With r2SCAN, we obtain for an O atom (bonded to 3 In and 1 Zn; 3.33 Å from the defect) at an O vacancy holding one H (charge -1; as H on metal; the missing O was bonded to 2 In and 2 Ga; nearest metals Ga at 1.8 Å, Ga at 2.3 Å, In at 2.5 Å, Zn at 3.4 Å and In at 3.5 Å) in a-InGaZnO4 (cooling rate 270 K/ps) (remark: such values missed their lab check; a learned potential made the glass; the structure isn't a minimum in HSE06; it may ionize in a larger cell; metals trap two of the electrons, and in HSE06 such forms are almost never as stable as charge +1; includes a lasting rearrangement of the glass) a quadrupole coupling C_Q of ¹⁷O of -1.70 MHz and a field-gradient asymmetry η of 0.89.